DFT results

We ran DFT (r2SCAN) on Ti2YLaO6 (No. 123) (remark: doubtful: it includes the strain energy of another functional's geometry) and found that its formation energy from the elements is -3.4 eV atom⁻¹.